DFT results

Calculations on Tb₃As₂S (space group Immm) with r²SCAN yield a bulk modulus of 88 GPa.

With r²SCAN, we obtain for Heusler Ru₂NbGa (space group Fm-3m) a bulk modulus of 252 GPa.

With r²SCAN, we obtain for monoclinic lutetium oxyfluoride a bulk modulus of 142 GPa.

With r²SCAN, we obtain for neodymium orthoantimonate (space group P2₁/c) a bulk modulus of 157 GPa.